First-principles data

* SrY2Si3O10 (P21/m): r²SCAN elastic stiffness constant C$_{46}$ 24.9 GPa
* AuMnHf$_2$ (P4/mmm): r²SCAN reflectivity (450 nm) 39 %, reflectivity (550 nm) 46 %, reflectivity (633 nm) 54 %, reflectivity (650 nm) 56 %
* GaNb$_4$B (P4/mcc): r²SCAN CIELAB lightness 81, CIELAB a* (+ red, − green) 1, CIE 1976 b* coordinate 2, C*$_{ab}$ 2
* Rh$_3$MgLa$_2$Sb$_4$ (P$\bar{4}$m2): r²SCAN Mg quadrupolar coupling constant C$_Q$ (absolute value) 1.46 MHz, highest nuclear quadrupole resonance frequency of magnesium 0.438 MHz
* CuSb2Xe4F20 (I-4): r²SCAN+U+rVV10 average Bader volume per Cu atom 8.7 Å³, average Bader volume per Sb atom 8.2 Å³, average Bader volume per Xe atom 31.6 Å³, average Bader volume per F atom 15.6 Å³
* Al$_2$InSc$_3$ (P4/mmm): r²SCAN bulk modulus K 78 GPa
* Ga$_3$InMg$_4$Ba$_2$ (P$\bar{4}$m2): r²SCAN ε$_2$^inter(0.5 eV) 57, ε$_2$^inter(0.75 eV) 36, ε$_2$^inter(1 eV) 26, ε$_2$^inter(1.25 eV) 14, ε$_2$^inter(1.5 eV) 8.9, ε$_2$^inter(2 eV) 13
* AuNiY$_2$ (Amm2): r²SCAN bare Drude plasma energy 4.11 eV, lowest principal unscreened plasma frequency 3.16 eV, ħω of the lowest plasmon 12.38 eV, plasmonic quality factor −ε$_1$/ε$_2$ at 633 nm 0.23, absorptance averaged over the solar spectrum in the opaque limit 38 %, visible light transmission (VLT) through a 10 nm film 28 %